DFT results

According to optPBE-vdW, the (010) face of Hf₂ZrCN₂ [Immm, orthorhombic] (11.4 Å thick) has an electronic density of states near the Fermi level (within about 0.2 eV) of 0.297 states/eV per atom.
According to MGGAC, the (100) face of ZrIrPtZn [I4̄m2, tetragonal] (4.1 Å thick) has an electronic density of states near the Fermi level (within about 0.2 eV) of 0.514 states/eV per atom.
At the LDA level, UFe₂Si₂ [I4/mmm, tetragonal] shows an electronic density of states near the Fermi level (within about 0.2 eV) of 0.916 states/eV per atom, a spin polarization ratio near the Fermi energy of -3.17 % and a highest spin magnetic moment among all atomic sites of 0.133 μ_B.
At the HSE06 level, the (100) face of Zr₄TiIn₃ [I4/mmm, tetragonal] (4.3 Å thick) shows an electronic density of states near the Fermi level (within about 0.2 eV) of 0.871 states/eV per atom.
At the WC level, the (100) face of AgCu₂Al₄ [I4mm, tetragonal] (6.9 Å thick) (remark: doubtful: the cell's symmetry or starting geometry may have kept it from a lower structure) shows an electronic density of states near the Fermi level (within about 0.2 eV) of 0.381 states/eV per atom.
According to LDA, the (100) face of Sr₂Pd₄As₃ [I4̄m2, tetragonal] (6.4 Å thick) (remark: doubtful) has an electronic density of states near the Fermi level (within about 0.2 eV) of 0.476 states/eV per atom.
At the GGA-PBEsol level, the (11-20) surface of KPtF6 [R-3m] (11.4 Å film) shows an electronic density of states near the Fermi level (within about 0.2 eV) of 1.557 states/eV per atom.
According to optB88-vdW, the (001) surface of Pt3Cu4 [I4/mmm] (12.1 Å film) has an electronic density of states near the Fermi level (within about 0.2 eV) of 0.653 states/eV per atom.